DFT results

Compound & Space group & Case & Theory & Result \\
\hline
Mo₇O₃₂TeZr₄ & P1 & - & r²SCANh & V/N 13 Å³ per atom \\
BeCu₂GeS₄ & I4̄ & - & the study of doping limits (r²SCAN, against HSE06's band edges) & Fermi-level limit for hole doping, measured upward from the top of the valence band 0.08 eV; n-type doping limit (E_CBM − EF) 1.02 eV \\
CSi₃Ti₅ (0001) surface & P6₃/mcm & - & r²SCAN & WF 3.2 eV \\
TaW₇ & Im3̄m & - & r²SCAN & compression modulus 309 GPa \\
V4C & I41/amd & interstitial S & r²SCAN & change in total magnetization of the cell upon insertion of one S atom 0.00 μ_B \\
galena (lead(II) sulfide) & - & - & the study of doping limits (r²SCAN, against HSE06's band edges) & n-type doping limit (E_CBM − EF) -0.195 eV; Fermi-level limit for hole doping, measured upward from the top of the valence band -0.48 eV \\
O₁₆ReSn₁₁Sr₄ & P1 & - & r²SCAN & D_calc 5.88 g/cm^3; energy relative to the most stable decomposition products 181 meV/atom; E_coh per atom 4.72 eV per atom \\
pyrite-type CdSe₂ & Pa3̄ & - & r²SCAN+rVV10 & ionisation energy of a hydrogen-like donor 29.5 meV; hydrogenic donor radius 15.8 Å; static permittivity εs in the screened Coulomb potential of a point charge 15.5 \\